Calculated properties

With LAK, we obtain for K2BaPtO4 (space group I-4m2) an electronic density of states near the Fermi level (within about 0.4 eV) of 0.911 states/eV per atom.

With HSE06, we obtain for a platinum-on-nickel substitution (Pt_Ni) (site 3 of 5) in Ni12AlSi3 (space group P4/mmm) (doped with 4.17% platinum) an electronic density of states near the Fermi level (within about 0.4 eV) of 0.518 states/eV per atom.

With PBEsol, we obtain for a neutral titanium vacancy defect (Vac_Ti) in TiTaSi4 (space group F222) (calculated in a cell of 36 atoms) an electronic density of states near the Fermi level (within about 0.4 eV) of 0.307 states/eV per atom.

Calculations on a neutral tantalum vacancy defect (Vac_Ta) in TaPtS2Se2 (space group P3m1) (calculated in a cell of 24 atoms) with r2SCAN+rVV10 yield an electronic density of states near the Fermi level (within about 0.4 eV) of 0.273 states/eV per atom.

Calculations on La2Cu3Ga (space group Fmmm) with vdW-DF2 yield an electronic density of states near the Fermi level (within about 0.4 eV) of 0.858 states/eV per atom.

With HSE06, we obtain for BaSrPt2Sn6 (space group Amm2) an electronic density of states near the Fermi level (within about 0.4 eV) of 0.319 states/eV per atom, a VRH shear modulus G of 26.97 GPa, an E_VRH of 71.66 GPa, a frequency of the highest optical mode at Γ in the computed cell of 189.4 cm-1, a ΔE_mix vs. I4mm BaPtSn3 and I4mm SrPtSn3 of 0.576 meV per atom and a Poisson's ratio ν_H in the Hill approximation of 0.328.

Calculations on 6R-tantalum diselenide (space group R3m) with r2SCAN-L yield an electronic density of states near the Fermi level (within about 0.4 eV) of 0.557 states/eV per atom.

With HSE06, we obtain for TiCoPtCu (space group Pmmm) an electronic density of states near the Fermi level (within about 0.4 eV) of 0.227 states/eV per atom.

With r2SCAN, we obtain for ZrTaCo4 (space group F-43m) (remark: doubtful: the average over energy may be far from the value at the Fermi level itself, and can even change the other way) an electronic density of states near the Fermi level (within about 0.4 eV) of 1.062 states/eV per atom.

Calculations on Zr2In3 (space group P4/m) with PBEsol yield an electronic density of states near the Fermi level (within about 0.4 eV) of 0.497 states/eV per atom.

Calculations on a germanium-on-tellurium substitution (Ge_Te) in hexagonal palladium monotelluride (1 of 16 replaced) with HSE06 yield an electronic density of states near the Fermi level (within about 0.4 eV) of 0.412 states/eV per atom.

With LDA, we obtain for an oxygen-on-nitrogen substitution (O_N) (next to 4 Sc and 2 Zr) in Sc3ZrN4 (space group Cmmm) (1 of 16 replaced) an electronic density of states near the Fermi level (within about 0.4 eV) of 0.183 states/eV per atom.